Calculated properties

With ωB97X-D3(BJ), we obtain for an intermediate complex in the gas-phase protolytic reaction between Rh(CH2CHCH2)(CO)2 and PH3 forming Rh(PH2)(CO)2 and CH3CHCH2 (S = 0, has the new Rh–P bond and the Rh–C bond to be cleaved, lacks the other reacting bonds) an entropy minus the summed entropies of the isolated reactants, all at 1 bar and 298 K of -150.0 J/(mol K), an additional inter-reactant Rh–H bond distance of 1.56 Å, a Mayer bond order of the extra rhodium–hydrogen bond connecting the two reactant fragments of 0.81 and a total Hirshfeld charge of the reactant 1 fragment of 0.26 e.

Calculations on the reaction N-H* + SiCl4 → N-SiCl3* + HCl (first ligand exchange) on β-phase Si3N4(0001) with surface group densities of 6.0 nm⁻² (NH2) and 6.0 nm⁻² (NH) (1.50 nm² slab cell) with RPBE//r²SCAN+rVV10 (remark: r2SCAN+rVV10 missed its lab check on barriers; a lower path may exist) yield an E_rev‡, largest minimum-to-saddle rise of -0.01 eV.

With r²SCAN ΔSCF on r²SCAN+rVV10 geometries, we obtain for a surface Zn atom (bonded to 3 O and F; 1.2 Å below the adsorbate-free surface's top heavy atom; one of 4 alike) beside reacted acetic acid (split into C2H3O2 (on Zn) and H (on F)) on fluorinated wurtzite ZnO(0001), with 5.6 bridging F per nm² (θ = 0.92 nm⁻²) (remark: its lab check passed, but had no case like this; the slab has an unscreened polarization field; the slab's own field lowers the top's lines by roughly 0.2 eV against the substrate's; its calibration, in a metal, may not carry over; other products may be lower) a Zn 2p3/2 core-level binding energy (CLBE, from the surface's pre-adsorption vacuum level, aligned to one measured peak) of 1027.19 eV.

With HSE06 ΔSCF, we obtain for a Ge atom (bonded to 2 Si at 2.42 Å and 1 Ge at 2.52 Å; 2.1 Å from the defect's centre; 0.8 Å into the Si0.5Ge0.5 from the interface) at a Ge vacancy (charge -1; spin moment 1 μB; 2.1 Å into the Si0.5Ge0.5 from the interface) in a stack of pseudomorphic Si0.5Ge0.5 on Si(001) (remark: atoms' shifts narrowly missed their lab check; one small model of the interface; the mean of any spin-split line) a Ge 2p core-level shift (CLS) from the mean binding energy inside the Si0.5Ge0.5 in the absence of the defect of -0.81 eV.

Calculations on an ordered monolayer of the thiol C8H18S (R-SH → RS* + ½ H2, R = octyl) on bare Nb(110) (4.34 molecules per nm², 1 per cell) with rev-vdW-DF2 (remark: not checked against measurements) yield a reaction energy per molecule relative to the uncoated surface and gas-phase molecules (negative = favorable) of -3.35 eV, a monolayer formation energy per unit area from the uncoated surface and the gas (negative if favourable) of -14.6 eV/nm² and a work function Φ of the uncoated substrate of 4.68 eV.

With PBEsol on r²SCAN geometries, we obtain for a neutral Al vacancy in rhodium aluminide (RhAl) (Pm-3m) (remark: not checked against measurements) a formation energy relative to bulk Al of 2.22 eV.

Calculations on a Ga atom (with a share of the trapped electrons; neighbours O at 1.82, 1.85, 1.90 and 1.91 Å; nearest metal Ga at 2.80 Å; 2.4 Å from the defect) at an O vacancy (charge 0; the missing O was bonded to 3 Ga; nearest metals Ga at 1.5 Å, Ga at 1.8 Å, Ga at 2.4 Å, Zn at 3.2 Å and Ga at 3.5 Å) in amorphous gallium zinc oxide with an atomic Ga:Zn ratio of 5:1 with r²SCAN ΔSCF (remark: not checked against measurements; a learned potential made the glass) yield a Ga 2p core-level binding energy shift relative to the Ga average in the defect-free film of 0.04 eV.

Calculations on SiH2I adsorbed on Si-terminated tetragonal MoSi2(112) precovered with 2.4 (CH3)3CN per nm² (1.65 nm² cell) with r²SCAN+rVV10//rev-vdW-DF2 (remark: the same calculation in rev-vdW-DF2 missed its lab check on clean surfaces; the clean surface's cell may differ in width) yield a coverage-induced change in adsorption energy from the clean surface (positive if weaker) of 0.27 eV.

With RPBE, we obtain for a single Au adatom at a B step (with a triangular microfacet) of Mg(0001) (remark: the same calculation in r2SCAN+rVV10 missed its lab check on metal adatoms; the adatom is metastable, as it's lower once it enters or rearranges the surface) an E_ads(step foot) relative to the gas-phase atom (negative = exothermic) of -3.510 eV.

Calculations on the gas-phase dissociation AlMe2(OCH2CF3) → AlMe(OCH2CF3) + CH3 with CCSD(T)//ωB97X-D3(BJ) (remark: not checked against measurements) yield a 0 K bond dissociation energy of 3.57 eV.

With TASK on r²SCAN geometries, we obtain for Te-doped GaSb (F-43m, 2.7×10²⁰ cm⁻³, 1.56% of Sb sites substituted) (without spin-orbit coupling, r2SCAN+rVV10 cell size and shape kept as before doping, periodically spaced neutral dopants) (remark: the same calculation in HSE06 missed its lab check) a computed dopant-induced band-gap change ΔE_g between host-derived band edges of -0.035 eV.

Calculations on a S substitutional on O in ordered Hf0.5Zr0.5O2 (Pc) (2Hf+1Zr-coordinated O site (mean 2.11 Å), net spin polarization 0 μB in the +2 charge state and 1 μB in the +1 charge state, +1 state taken in its metastable configuration) with HSE06 (remark: one charge is never the lowest (negative U)) yield an ε(2+/1+) − E_v of 2.44 eV and an E_c − ε(2+/1+) of 3.17 eV.